compound, symmetry, functional, ΔE_f [eV/atom]
Y4Rh4Pb3Si, I4mm, r²SCAN+SOC, -0.75